First-principles data

| Compound | Space group | Theory | Zero-frequency birefringence at the independent-particle level | n(0) (IPA) | experiment |
|---|---|---|---|---|---|
| Li4(I2)(TeO3)2 | P21/c, No. 14 | r²SCAN+rVV10 with independent particles and HSE06's gap, at long wavelengths | 0.701 | 2.16 | - |
| niobia | P2/m, No. 10 | r²SCAN with independent particles and HSE06's gap, at long wavelengths | 0.346 | 2.36 | Nb2O5 (B, C2/c): refractive index = 2.64 (at 632.8 nm) |